Calculated properties

- TcAgF6 (No. 148): PBEsol stiffness matrix element C33 27.30 GPa, stiffness matrix element C44 11.92 GPa, Poisson's ratio (Voigt–Reuss–Hill average) 0.275, speed of sound (longitudinal, polycrystalline) 2.250 km s⁻¹, isotropic aggregate VS 1.253 km s⁻¹, Debye temperature from elastic constants 168.6 K